Computed values

When the elementary step AlH3F(ads) + ZrF3(ads) → ZrHF3(ads) + AlH2F(ads) on Al-terminated D0_23 ZrAl3(110) is calculated with r²SCAN+rVV10//rev-vdW-DF2 (remark: this method puts whole depositions too far uphill), the reaction energy (each species adsorbed separately) is -0.89 eV.
When the reaction Ti(CH3)2Cp2* → Ti(CH3)2(Cp)* + (Cp)* on Si/Ti-terminated Ti5Si3(0001) is calculated with r²SCAN+rVV10//rev-vdW-DF2 (remark: this method puts whole depositions too far uphill; run without spin, with rev-vdW-DF2's change with spin added; the program warned about an electronic state), the reaction energy (each species adsorbed separately) is -2.44 eV.